Computed values

| Crystal | Case | Method | Result |
|---|---|---|---|
| intermediate minimum along the reaction coordinate for Ti–O scission by HBr in the water-solvated TiO2 model cluster Ti(OH)3-OTi(OH)3 | 3 further explicit waters, etchant at 1 mol/L, its parts already together, a path on which the metal first binds the new group; at this point: with the bond whole and a new group other than water on the metal | ωB97M-V/SMD//B3LYP-D4 | Wiberg bond index (WBI) for the Ti-O bond to the departing group 0.43; intrinsic atomic orbital (IAO) charge on the Ti center 1.31 e; charge of the departing O atom in the intrinsic atomic orbital basis -0.78 e; WBI(Ti–Br, new bond) 0.58 |
| intermediate 1 in the scission of the Ti-O bond of TiO2 (cluster model Ti(OH)2F-OTi(OH)3) by HCl in an aqueous medium | 3 further explicit waters, etchant at 1 mol/L, its parts already together, a path on which the metal first binds the new group; at this point: with the bond whole and a new group other than water on the metal | ωB97M-V/SMD//B3LYP-D4 | Wiberg bond index (WBI) for the Ti-O bond to the departing group 1.05; intrinsic atomic orbital (IAO) charge on the Ti center 1.46 e; charge of the departing O atom in the intrinsic atomic orbital basis -0.73 e; WBI(Ti–Cl, new bond) 0.65 |
| second intermediate in the aqueous cleavage of the Ti-O bond of Ti(OH)3-OTi(OH)3 (a cluster model of TiO2) by HO2⁻ (keeping its O-O bond) | 3 further explicit waters, etchant at 1 mol/L, a path on which the metal first binds the new group; at this point: with the bond whole and a new group other than water on the metal | ωB97M-V/SMD//B3LYP-D4 | Wiberg bond index (WBI) for the Ti-O bond to the departing group 1.17; intrinsic atomic orbital (IAO) charge on the Ti center 1.48 e; charge of the departing O atom in the intrinsic atomic orbital basis -0.77 e |
| third transition state in the aqueous cleavage of the Ti-O bond of Ti(OH)3-OSi(OH)3 (a cluster model of a silicate of Ti) by HCl | 3 further explicit waters, etchant at 1 mol/L, its parts already together, a path on which the metal first binds the new group; at this point: Ti-O breaks | ωB97M-V/SMD//B3LYP-D4 | Wiberg bond index (WBI) for the Ti-O bond to the departing group 0.07; intrinsic atomic orbital (IAO) charge on the Ti center 1.42 e; charge of the departing O atom in the intrinsic atomic orbital basis -0.90 e |